With r²SCAN+D4, we obtain for monoclinic sulphur [#15] a density of 2.05 g cm⁻³ and a decomposition energy ΔE$_{d}$ (compound minus competing phases) of 50 meV/atom. In experiments on S (octahedral (orthorhombic), Fddd), the density is 2.07 g/cm³ (273 K).
Calculations on Fe2GeO5 [C2/c] with r²SCAN yield a density of 5.48 g cm⁻³, a decomposition energy ΔE$_{d}$ (compound minus competing phases) of 30 meV/atom and a cohesive energy per atom of 5.13 eV/atom.
Calculations on orthorhombic Fe$_{2}$OsAl [#74] with r²SCAN with spin-orbit coupling, self-consistent yield a K (self-consistent r2SCAN+SOC) of 1.34 MJ/m³ and a self-consistent r2SCAN magnetic anisotropy energy per magnetic atom of 0.217 meV.
With HSE, we obtain for monoclinic Li$_{6}$Ir$_{2}$O$_{7}$ [#12] a computed smallest direct gap of 2.28 eV.